Within harmonic transition-state theory on rev-vdW-DF2, the reaction HCOOH* → HCO* + OH* on Ru(0001) precovered with 1.3 (Cp) per nm² (1.59 nm² cell) (remark: this method missed its lab check on clean surfaces' barriers; an adsorbed state may be short-lived) is found to have a base-10 logarithm of the per-site reverse rate constant in s⁻¹ at 300 °C and unit coverages of 5.5.